Calculated properties

Compound  System  Method  Remark  Lowest of the three He vibrational frequencies with host atoms fixed [cm⁻¹]  Frozen-host He vibrational frequency ν2 (second of three in ascending order) [cm⁻¹]  Highest of the three normal-mode frequencies of helium in a rigid host [cm⁻¹]
added helium atom in amorphous Ta36Si14N50  in one cell, at the highest saddle of the easiest endless path, with nearby atoms Ta 1.84, Si 2.06, N 2.17 Å away  r2SCAN meta-GGA  a learned potential made the glass; no mode is imaginary here, as the unstable one also moves the host  293  482  1031